Ga2 Nb1 Zr3 in Fmm2 was studied in DFT-PBEsol, where its shear modulus (Hill average) equals 73.88 GPa, its Young's modulus (Hill average) equals 186.3 GPa, its Drude plasma energy (mean over directions) equals 3.718 eV, its resistivity times mean free path, ρλ (mean over directions) equals 12.79 10⁻¹⁶ Ω m², its Poisson's ratio (Hill average) equals 0.261 and its longitudinal speed of sound in a polycrystal equals 5.539 km/s. Within DD-RSH-CAM, lutetium stannate (Lu₂Sn₂O₇) in Fd3̄m is found to have a calculated band gap of 5.77 eV. Ba3 N3 Ta1 in Cmcm was studied in DFT-PBEsol, where its volume equals 22.5 Å³/atom. Within SG4, In1 N3 Sc1 Y1 in P3m1 is found to have a volume of 12.6 Å³/atom. Within rMS-RPBEl, Ag2 Ca1 Ga4 Y1 in Amm2 is found to have a calculated band gap of 0.00 eV. Au2 Cr1 O2 in P3̄m1 was studied in DFT-PBEsol (remark: without LO-TO splitting), where its top optical phonon equals 551 cm-1. Within DFT-PBEsol, Cd1 Li2 Se4 Si1 in I4̄ is found to have a static permittivity of 8.4. Within PET-OMAD-S (machine-learned potential), ZnInGaGeN4 in Pm is found to have an energy of formation of -0.24 eV/atom. La3Se2SF3 in R32 was studied in DFT-r2SCAN, where its hole mass (harmonic mean over directions) equals 0.614 m_e. Within DFT-r2SCAN, Ag1 Cu2 Ga1 S4 in I4̄2m is found to have a volume of 19.2 Å³/atom. Al1 Nb2 Ti1 in P4₂/mmc was studied in BEEF-vdW, where its density of states within about 0.2 eV of the Fermi level equals 1.420 states/eV per atom. Br1 C2 N2 Rb1 in C2/m (-2.25% equibiaxial strain in (001), other strain components zero) was studied in EV93, where its mean electronic relative permittivity equals 2.270 and its long-wavelength refractive index (mean over directions) equals 1.507. Ag4 Sc1 Y1 in C2/m ((010) plane strained biaxially by +1%) was studied in optB86b-vdW, where its density of states within about 0.2 eV of the Fermi level equals 0.432 states/eV per atom. Within DFT-r2SCAN, C1 O1 Zr2 in Pmma is found to have a density of 6.956 g/cm³, a mean distance to the nearest neighbour of 2.292 Å, a lattice constant a of 5.539 Å, a lattice constant b of 3.255 Å, a lattice constant c of 5.573 Å and a mean distance from the O site to its 6 nearest neighbours of 2.356 Å. H5 In1 K2 in P4/mmm was studied in DFT-PBEsol, where its energy of formation equals -0.07 eV/atom. Within PET-OMAD-S+D3(BJ) (machine-learned potential), Cu2 K1 Na1 Se2 in P3̄m1 ((0001) plane strained biaxially by -1%) is found to have a lowest optical phonon at the zone centre (negative if imaginary) of 60.77 cm⁻¹.